Computed values

C4 Na1 in No. 71 by r2SCAN+rVV10 → net magnetic moment 0.00 μB per atom